Simulation summary

r2SCAN on HSE06 geometries predicts that Ag on Hf's site in HfZrO4 (Pc) (polar orthorhombic phase, Hf and Zr in alternate (001) planes, charge +1, spin 1, about C1 symmetry) (remark: a lower, rearranged state exists) has a summed spin population Σρ(Ag) of 0.10 electrons, a summed spin population Σρ(Hf) of -0.02 electrons, a summed spin population Σρ(O) of 1.96 electrons and a summed spin population Σρ(Zr) of -0.04 electrons.
PBEsol on HSE06 geometries gives Ag on Zn's site next to S on O's site in wurtzite ZnO (P63mc) (charge 0, spin 1/2, about C3v symmetry) a summed spin population Σρ(Ag) of 0.30 electrons, a summed spin population Σρ(O) of 0.36 electrons, a summed spin population Σρ(S) of 0.28 electrons and a summed spin population Σρ(Zn) of 0.07 electrons.
DD-PBE0 on HSE06 geometries gives interstitial Ag in β-N₄Si₃ (No. 176) (charge 0, spin 1/2, about C3h symmetry) a summed spin population Σρ(Ag) of 0.43 electrons, a summed spin population Σρ(N) of 0.46 electrons and a summed spin population Σρ(Si) of 0.11 electrons.
PBEsol on HSE06 geometries gives a substitutional Ag impurity at the Al site in alpha-Al₂O₃ (charge -1, spin 1/2, about C1 symmetry) a summed spin population Σρ(Ag) of 0.46 electrons, a summed spin population Σρ(Al) of 0.00 electrons and a summed spin population Σρ(O) of 0.54 electrons.